DFT results

compound & symmetry & system & method & result \\
\hline
tetragonal ordered Sr$_{0.5}$Ca$_{0.5}$CdO$_{2}$ & I4/mmm & - & PBEsol & electronic density of states near the Fermi level (within about 0.2 eV) 0.102 states/eV per atom \\
B2 PdCu & Pm-3m & - & PBEsol & electronic density of states near the Fermi level (within about 0.2 eV) 0.997 states/eV per atom; Fermi-surface average of v$_{F}$ 3.067 10⁵ m/s; polycrystalline shear modulus in the Voigt-Reuss-Hill approximation 53.93 GPa; VRH Young's modulus 147.8 GPa; elastic stiffness c11 213.6 GPa; elastic stiffness c12 176.8 GPa \\
Zr3O & P6322 & +1% biaxial strain in the (0001) plane & optB86b-vdW & electronic density of states near the Fermi level (within about 0.2 eV) 0.716 states/eV per atom \\
orthorhombic Cu1 Pd5 & Cmmm & - & LDA & electronic density of states near the Fermi level (within about 0.2 eV) 1.414 states/eV per atom \\
orthorhombic C1 Ge3 Si2 Sn2 & Cmm2 & shear strain of +3% between the [001] and [010] directions & vdW-DF-C09 & electronic density of states near the Fermi level (within about 0.2 eV) 0.150 states/eV per atom \\
orthorhombic Pd3 Pt3 W2 & C222 & - & PBEsol+SOC & electronic density of states near the Fermi level (within about 0.2 eV) 0.650 states/eV per atom \\
PtLi & Pmmn & - & LDA & electronic density of states near the Fermi level (within about 0.2 eV) 0.552 states/eV per atom; Fermi-surface average of v$_{F}$ 4.497 10⁵ m/s \\
tetragonal Fe1 Hf4 Zn1 & P4/mmm & - & r2SCAN-L & electronic density of states near the Fermi level (within about 0.2 eV) 0.572 states/eV per atom \\
orthorhombic Cu3 Ni1 Ru1 & Imm2 & shear strain of +1.12% between the [010] and [100] directions & optB88-vdW & electronic density of states near the Fermi level (within about 0.2 eV) 0.895 states/eV per atom \\
Ni8Li & I4/mmm & - & HISS & electronic density of states near the Fermi level (within about 0.2 eV) 0.218 states/eV per atom; spin polarisation in the vicinity of the Fermi level -13.27 %; maximum atom-resolved spin moment 0.945 μ_B \\
tetragonal Hg1 Pb1 Se2 & P4/mmm & - & revTPSS & electronic density of states near the Fermi level (within about 0.2 eV) 0.311 states/eV per atom \\
monoclinic Co2 Ni2 Pd1 Pt5 & P2/m & +2% strain applied along the [100] axis & PBEsol & electronic density of states near the Fermi level (within about 0.2 eV) 1.196 states/eV per atom; spin polarisation in the vicinity of the Fermi level -48.82 %; maximum atom-resolved spin moment 1.934 μ_B; strain energy 4.771 meV atom⁻¹; σ (uniaxial, tension positive) 5.656 GPa \\
Pt2Si & P-62m & +2.25% shear strain between [1-100] and [0001] & r²SCAN & electronic density of states near the Fermi level (within about 0.2 eV) 0.199 states/eV per atom; strain energy 2.197 meV atom⁻¹; shearing stress 2.136 GPa \\
hexagonal In2 Ir1 Mg4 Ni1 & P$\bar{6}$m2 & - & LDA & electronic density of states near the Fermi level (within about 0.2 eV) 0.528 states/eV per atom \\
TiCrIrZn & F-43m & - & PBEsol & electronic density of states near the Fermi level (within about 0.2 eV) 0.263 states/eV per atom; Fermi-surface average of v$_{F}$ 2.259 10⁵ m/s; spin polarisation in the vicinity of the Fermi level -68.83 %; polycrystalline shear modulus in the Voigt-Reuss-Hill approximation 92.58 GPa; VRH Young's modulus 239.9 GPa; elastic stiffness c11 268.2 GPa \\
monoclinic ordered Cd$_{0.2}$Hg$_{0.8}$Se$_{0.4}$Te$_{0.6}$ & C2/m & under 1.5 GPa pressure & r²SCAN & electronic density of states near the Fermi level (within about 0.2 eV) 0.428 states/eV per atom \\